Calculated properties

formula  case  method  remark  result
dangling bond on a germanium atom with two Ge and one O nearest neighbors, in the vicinity of the GeO2/Ge(001) interface  0.9 Å into the Ge from interface 1, total charge 0, reaction: among the atoms of Ge-H + HCl, a step that breaks Ge-H and O-H and forms Ge-Cl and H-H  HISS  one path at one site in one model; a more direct path may be much lower; the products have a lower arrangement; not checked against measurements  reverse barrier 0.15 eV
amorphous SiO2 surface with 4.1 OH nm⁻²  etch step (*O)2Si(OH)2 + H2O(g) + H2O(g) → (*O)Si(OH)3 + *OH + H2O(g) (H2O breaking the Si-O back bond, with a second H2O as the proton's relay), initial first coordination shell of one Si: four O neighbors at 1.60, 1.63, 1.64, 1.64 Å, in-plane cell area 1.45 nm²  ωB97M-V//r²SCAN+rVV10 with a CCSD(T) cluster correction  r2SCAN+rVV10 missed its lab check on barriers; a higher saddle may lie on the way; one patch of a glass that a learned potential made; one site of one small amorphous model; the surface is metastable, as it has a lower form  reverse barrier (from the adsorbed products) 0.89 eV
β-phase Si3N4 (0001) surface functionalized with OH at 6.0 groups/nm² and NH at 6.0 groups/nm²  etch step (*N)2(*NH)Si(OH) + HF(g) + NH3(g) → (*N)(*NH)SiF(OH) + *NH + NH3(g) (HF breaking the Si-N back bond (to *N), with NH3 as the proton's relay), 1.50 nm² supercell  rev-vdW-DF2//r²SCAN+rVV10  r2SCAN+rVV10 missed its lab check on barriers; a higher saddle may lie on the way; the saddle covers only a later part of the step; the saddle covers only part of the step; the surface is metastable, as it has a lower form  reverse barrier (from the adsorbed products) 0.24 eV
Si0.5Ge0.5(100)-(2×1), with one Cl on each dimer atom  etch step (*Ge)GeCl3 + HCl(g) → *GeH + GeCl4(g) (HCl breaking the last Ge-Ge back bond; once the site has reacted with 2 Cl2), at the Ge that starts bonded to Cl at 2.17, Cl at 2.17, Cl at 2.18 and Ge at 2.57 Å, whose 2.57 Å bond breaks, 1.22 nm² cell  HSE06-D3(BJ)//r²SCAN+rVV10  r2SCAN+rVV10 missed its lab check on barriers; includes the strain of a crowded layer; may include the relief of strain in an etched pit; one random arrangement of the alloy  reverse barrier (from the adsorbed products) 2.36 eV
(10-10) face of GaN with no preadsorbed species  etch step *GaBr + HBr(g) → *GaBr-Br + H (on 1 N), where Br is shared with Ga (HBr splitting its H-Br bond; once the site has reacted with 1 HBr), 0.99 nm² supercell  r²SCAN+rVV10  not checked against measurements; a barrierless path may exist; the molecule first splits at other atoms; the product isn't quite the equation's; the saddle may be that of another motion  reverse barrier (from an intermediate) 2.46 eV
monolayer MoS2  etch step O3(g) → O (on 1 S) + O2 (near the surface, with no covalent bond to it) (O3 breaking its O-O bond), 1.40 nm² cell  RPBE//r²SCAN+rVV10  not checked against measurements; a spin crossing wasn't calculated; its electronic state is in doubt  reverse barrier 2.50 eV
SiO2 on biaxially strained Si0.5Ge0.5(001) (in-plane lattice constant of Si)  Si dangling bond (backed by two Si and one Ge, a centre of the Pb family) near the interface, 0.9 Å into the Si0.5Ge0.5 from interface 1, total charge 0, reaction: Si-H + H2O → Si-OH + H2  r2SCAN  one path at one site in one model; not checked against measurements  reverse barrier 1.85 eV
otherwise clean Al0.5Ga0.5N(10-10) surface  reaction NH3(g) + CH3* → NH2* + CH4(g) (exchange with a surface group; the molecule's H atom bonds to the surface group's C atom, and the rest of the molecule stays on the surface) at a surface Ga atom, H on an adjacent N, 1.27 nm² surface cell  rev-vdW-DF2//r²SCAN+rVV10  not checked against measurements; a higher saddle may lie on the way; one random arrangement of the alloy; the barrier may be largely the molecule's release from another site; the saddle covers only a later part of the step; the saddle covers only part of the step  reverse barrier (from the adsorbed products) 0.58 eV
V_O defect in the interface region of Al2SiO5 on GaN(0001)  0.8 Å into the amorphous Al2SiO5 from interface 1, the Ga face, (0001), of GaN against Al2SiO5, total charge 0, reaction: the O vacancy + H2 → 2 H on its cations  RPBE  one path at one site in one model; not checked against measurements  reverse barrier 1.22 eV
O vacancy in the interfacial region of orthorhombic Hf0.5Zr0.5O2(100) on amorphous Al2O3  0.8 Å into the orthorhombic Hf0.5Zr0.5O2 from interface 1, total charge 0, reaction: the O vacancy + H2 → 2 H on its cations  HISS  one path at one site in one model; the bonds that change differ from those named; a carrier stays in the bands, so the reacting atoms have another charge; not checked against measurements  reverse barrier 0.70 eV
vacant O site near the boundary between non-crystalline ZrO2 and non-crystalline Al2O3  0.1 Å into the amorphous Al2O3 from interface 1, total charge +2, reaction: H in the O vacancy + H on a nearby anion → the vacancy + H2  HSE06  one path at one site in one model; the vacancy has moved by the end; may include a change elsewhere in the stack; not checked against measurements  reverse barrier 1.13 eV; reaction energy (final less initial state) -0.72 eV
Ge3≡Ge• dangling bond near the HfO2/Ge(001) interface  0.6 Å into the Ge from interface 1, the upper (001) face of Ge against HfO2, total charge 0, reaction: Ge-H → H in one of that atom's back bonds  HSE06  one path at one site in one model; the bonds that change differ from those named; not checked against measurements  reverse barrier 0.14 eV
Ge(100)(2×1)-Br, one Br atop each dimer atom  etch step (*Ge)GeBr3 + F(g) → *Ge• + GeBr3F(g) (F• breaking the last Ge-Ge back bond; once the site has reacted with 2 Br2), surface unit cell of 1.28 nm²  rev-vdW-DF2//r²SCAN+rVV10  r2SCAN+rVV10 missed its lab check on barriers; includes the strain of a crowded layer; other bonds change too; semilocal DFT tends to lower or remove radicals' barriers  reverse barrier (from the adsorbed products) 4.41 eV; overall barrier (largest rise from any state to a later one, desorption included) 0.36 eV
regular O atom near the interface of Al2O3 on cation-terminated In0.5Ga0.5As(001)  0.5 Å into the amorphous Al2O3 from interface 1, the upper cation-terminated (001) face of In0.5Ga0.5As against Al2O3, total charge +1, reaction: H in a bond of the channel → H on the interface's O  HSE06  one path at one site in one model; the bonds that change differ from those named; the products have a lower arrangement; not checked against measurements  reverse barrier 0.50 eV; reaction energy (final less initial state) 0.38 eV
an In dangling bond (backed by two P and one O) near the interface of Al2O3 on In-terminated InP(001)  0.4 Å into the InP from interface 2, the lower cation-terminated (001) face of InP against Al2O3, total charge 0, reaction: In-H → H in one of that atom's back bonds  r2SCAN  one path at one site in one model; the bonds that change differ from those named; the products have a lower arrangement; not checked against measurements  reverse barrier 0.91 eV; reaction energy (final less initial state) 0.29 eV
a Si dangling bond (backed by three O) near the interface of SiO2 on Si(001) (model 3)  3.6 Å into the amorphous SiO2 from interface 2, total charge 0, reaction: Si• + H2O → Si-OH + H  r2SCAN  one path at one site in one model; the bonds that change differ from those named; the products have a lower arrangement; not checked against measurements  reverse barrier 0.69 eV
Si(111) surface with each topmost Si atom bonded to one F atom  etch step (*Si)2SiF2 + Br2(g) → (*Si)SiBrF2 + *SiBr (Br2 breaking the Si-Si back bond; once the site has reacted with 1 F2), 1.15 nm² supercell  HSE06-D3(BJ)//r²SCAN+rVV10  r2SCAN+rVV10 missed its lab check on barriers; a lower path may exist; an adsorbed atom starts beneath the surface; other bonds change too  reverse barrier 1.71 eV
bare α-Al2O3(0001)  ligand transfer O* + COF2 → O-COF* + F*, which hands F to a top Al atom (originally bonded to 3 O), 1.37 nm² cell  RPBE//r²SCAN+rVV10  not checked against measurements; a barrierless path may exist; a higher saddle may lie on the way; the saddle covers only a later part of the step; the saddle covers only part of the step  reverse barrier 1.49 eV
a Si dangling bond (backed by two O and one Ge) near the interface of SiO2 on Ge(001)  1.1 Å into the amorphous SiO2 from interface 2, total charge +1, reaction: Si-H → bare Si + H in a nearby bond  HISS  one path at one site in one model; a route with other bond changes is lower; the climb out of an intermediate well exceeds this barrier; more than one step, with one saddle converged; the same calculation in HSE06 missed its lab check  reverse barrier 0.34 eV
an O vacancy near the interface of SiO2 on the polar faces of Al0.25Ga0.75N  1.4 Å into the amorphous SiO2 from interface 1, the metal face, (0001), of Al0.25Ga0.75N against SiO2, total charge +1, reaction: H in the O vacancy → the vacancy + H on a nearby anion  HSE06  one path at one site in one model; the products have a lower arrangement; not checked against measurements  reverse barrier 1.82 eV; reaction energy (final less initial state) 1.18 eV
a Si dangling bond (backed by two Si and one O) near the interface of HfO2 on Si(001)  0.4 Å into the Si from interface 1, the upper (001) face of Si against HfO2, total charge 0, reaction: Si-H + H′2 → Si-H′ + HH′  HISS  one path at one site in one model; the products have a lower arrangement; the same calculation in HSE06 missed its lab check  reverse barrier 2.09 eV; reaction energy (final less initial state) 0.15 eV
bare NiO(100)  ligand transfer O* + SOCl2 → O-SOCl* + Cl*, which hands Cl to a top Ni atom (originally bonded to 5 O), 1.38 nm² cell  r²SCAN+rVV10  not checked against measurements; a higher saddle may lie on the way; the saddle covers only a later part of the step; the saddle covers only part of the step; the saddle may be that of another motion  reverse barrier 0.11 eV
dangling bond on a silicon atom with two Si and one O nearest neighbors, in the vicinity of the Al2O3/Si(001) interface  0.6 Å into the Si from interface 1, the upper (001) face of Si against Al2O3, total charge 0, reaction: Si-H + NH3 → Si-NH2 + H2  r²SCAN+rVV10  one path at one site in one model; the bonds that change differ from those named; the products have a lower arrangement; not checked against measurements  reverse barrier 0.53 eV; reaction energy (final less initial state) 0.48 eV
chlorinated monoclinic HfO2(-111), with 9.2 Cl per nm²  ligand transfer Cl* + CF3COOH → CF3COO* + HCl, which hands CF3COO to a top Hf atom (originally bonded to 4 O and 3 Cl), 1.31 nm² cell  HSE06-D3(BJ)//r²SCAN+rVV10  r2SCAN+rVV10 missed its lab check on barriers; a far lower form of the product probably exists; a lower path may exist; includes the strain of a crowded layer  reverse barrier (from the adsorbed products) 1.04 eV
clean In-adatom InN(0001)-(2×2) surface  reaction GeH4(g) → GeH3* + H* (dissociative adsorption; GeH3 goes to the In rest atom and H to the In adatom) at an adatom and the nearest rest atom (bare In and bare In), surface cell area 1.30 nm²  HSE06-D3(BJ)//r²SCAN+rVV10  r2SCAN+rVV10 missed its lab check on barriers; its electronic state is in doubt; the path was followed in a higher electronic state  reverse barrier 1.65 eV
Ge dangling bond back-bonded to three Si atoms near the SiO2/relaxed Si0.75Ge0.25(001) interface  0.5 Å into the Si0.75Ge0.25 from interface 2, total charge 0, reaction: Ge• + H2O → Ge-OH + H  RPBE  one path at one site in one model; the released atom ends up bonded, not free; not checked against measurements  reverse barrier 0.58 eV
AlN(10-10) surface with one OH on every surface Al atom and one H on every surface N atom  etch step *Al + *OH + HF(g) + NH3(g) → *Al-F + H2O(g) + NH3(g) (HF turning OH into H2O, with NH3 as the proton's relay), 0.93 nm² supercell  rev-vdW-DF2//r²SCAN+rVV10  not checked against measurements; a higher saddle may lie on the way; the saddle covers only a later part of the step; the saddle covers only part of the step; the surface is metastable, as it has a lower form  reverse barrier (from the adsorbed products) 0.46 eV
near-interface O dangling bond back-bonded to two Al for amorphous Al2O3 on monolayer MoS2  1.2 Å into the amorphous Al2O3 from interface 1, total charge 0, reaction: O-H → bare O + H on a nearby anion  HISS  one path at one site in one model; the end is hardly a minimum; not checked against measurements  reverse barrier 0.05 eV; reaction energy (final less initial state) 0.12 eV
an As dangling bond (backed by two Ga) near the interface of Al2O3 on As-terminated GaAs(001)  0.7 Å into the GaAs from interface 1, the upper As-terminated (001) face of GaAs against Al2O3, total charge 0, reaction: As-H → bare As + H on a nearby anion  HSE06  one path at one site in one model; the atom ends bonded to another, not bare; not checked against measurements  reverse barrier 0.36 eV; reaction energy (final less initial state) 1.12 eV
clean β-Ga2O3(010)  ligand transfer O* + NbCl5 → O-NbCl4* + Cl*, which hands Cl to a top Ga atom (originally bonded to 3 O), surface unit cell of 1.37 nm²  HSE06-D3(BJ)//r²SCAN+rVV10  not checked against measurements; a barrierless path may exist; a higher saddle may lie on the way; includes a rearrangement of the surface; the surface is metastable, as it has a lower form  reverse barrier 0.97 eV
(110) face of GaSb with no preadsorbed species  etch step *GaCl + HCl(g) → *GaCl-Cl + H (on 1 Sb) (HCl splitting its H-Cl bond; once the site has reacted with 1 HCl), 1.58 nm² supercell  rev-vdW-DF2//r²SCAN+rVV10  not checked against measurements; a higher saddle may lie on the way; other bonds change too; the product isn't quite the equation's; the saddle covers only a later part of the step; the saddle covers only part of the step  reverse barrier 0.55 eV
fluorinated anatase TiO2(001), with 4.7 terminal F per nm²  etch step HBr(g) → Br (on 1 Ti) + H (on 1 O), with the surface's Ti-F formed (HBr splitting its H-Br bond, starting over Ti and O), 1.28 nm² cell  ωB97M-V//r²SCAN+rVV10  not checked against measurements; a higher saddle may lie on the way; the saddle covers only a later part of the step; the saddle covers only part of the step  reverse barrier 0.80 eV